DFT results

| crystal | symmetry | system | functional | remark | mean atomic volume [Å^3/atom] |
|---|---|---|---|---|---|
| MoNiCu2 | P4mm | - | LDA | - | 11.8 |
| intermetallic Sr<sub>2</sub>MgAlIn<sub>2</sub> | Cm | +0.75% uniaxial strain along [010] | HSEsol+SOC | - | 28.1 |
| RhAl | P2/m | - | PBEsol | - | 13.7 |
| ScRu2Si2 | I4/mmm | - | PBEsol | doubtful: it relaxed to a cell whose proportions differ from the given one's by over 8% | 15.5 |
| Y<sub>2</sub>OsAgC (yttrium osmium silver carbide) | P4/mmm | - | HSE06 | - | 19.2 |
| In<sub>2</sub>Te (indium telluride) | R-3m | at 6 GPa | HSE06 | - | 26.8 |
| Cu<sub>2</sub>NaPSe<sub>2</sub>S<sub>2</sub> | Fmm2 | - | LDA | - | 19.6 |
| intermetallic HfRh<sub>2</sub>Cu | P4/mmm | - | optPBE-vdW | - | 15.0 |
| Ru2GeGa | P4/mmm | - | LDA | - | 13.2 |
| Zn<sub>2</sub>CaCs<sub>2</sub>Se<sub>3</sub>S | Cm | - | PBEsol | - | 27.9 |
| Cu2ZnSiS2Te2 | C2 | +1.5% biaxial strain in the (001) plane | r²SCAN+D4+SOC | - | 21.9 |
| NiIn2 | Fm-3m | -1% biaxial strain in the (001) plane | r²SCAN+rVV10 | - | 19.0 |
| V3GaO8 | Cm | -2.4% uniaxial strain along [010] | HSE06 | - | 11.2 |
| SbS | P-3m1 | - | LDA | - | 23.9 |
| Na2LiInBr2Cl4 | P1 | +0.8% uniaxial strain along [100] | LDA | - | 24.5 |
| intermetallic MgScTi | P4/nmm | - | r²SCAN-L | - | 20.8 |